Simulation summary

Ti3In(110) surface (Fm-3m), 6.9-Å-thick slab / DFT (PBEsol) (remark: doubtful: the cell's symmetry or starting geometry may have kept it from a lower structure) / γ_surf 1.77 J/m2